First-principles data

When ordered CuIn0.5Ga0.5Se2 (I-4, no. 82) is calculated with GGA-PBEsol, the unit cell dimension a is 5.672 Å and the lattice parameter c is 11.35 Å.

When ordered Hf0.25Zr0.75N (Pmmm, no. 47) is calculated with WC (remark: doubtful: it includes the strain energy of another functional's geometry), the formation energy from the elements is -1.9 eV/atom.

We ran PET-OMat-S (machine-learned potential) on Pt2Mo-type VNi2(001) (Immm, no. 71) (11.3 Å film) and found that its surface energy per unit area is 2.5 J m-2.

When a nanosheet of PtS2 is calculated with HSE06@PBE, the calculated E_gap is 2.6 eV.